We ran TM on SnAl2Se (space group I-42d, #122) (+3% biaxial strain parallel to (110)) and found that its energy relative to the unstrained cell is 14.10 meV/atom and its mean in-plane stress, positive in tension is 2.965 GPa. We ran r2SCAN meta-GGA on Pt3W2 (space group I4/mmm, #139) (keeping the Cr2Pt3 lattice) (remark: doubtful: it relaxed to a cell whose proportions differ from the given one's by over 8%) and found that its density of states within about 0.2 eV of the Fermi level is 0.718 states/eV per atom.